{"compound": "Sc-doped monoclinic HfO2 (P21/c) with Sc on 6.25% of cation sites and charge-compensating vacancies on 1.56% of O sites", "system": "clamped to the polar phase's (001) plane at 0% biaxial strain, in its own lowest orientation, one quasi-random Hf30Sc2O63 cell", "method": "DFT-PBEsol", "remark": "not checked against measurements", "energy difference from the polar Pca2_1 film, E − E_film(Pca2_1) [meV per formula unit]": -53.3}